Computed values

With HSE06 hybrid DFT, we obtain for a Mo substitutional on vanadium in VNb2Hf2C5 [R3m, rhombohedral] (1 of 4 replaced) an energy of substitution of 0.7 eV.